Calculated properties

In5Ga2SbN8 in No. 156, on the lattice of In5Ga2AlN8 by HSE06 hybrid DFT => density of states within about 0.4 eV of the Fermi level 0.077 states/eV per atom
ordered CdS0.25Se0.75 in No. 25 by HSE06 hybrid DFT => calculated smallest direct gap 1.570 eV, hole mass (harmonic mean over directions) 0.320 m_e
Pb3BiO6 in No. 148 by OFR2 => volume 15.8 Å³/atom
ordered Ge0.2Si0.8 in No. 44 by MGGAC => calculated smallest direct gap 1.460 eV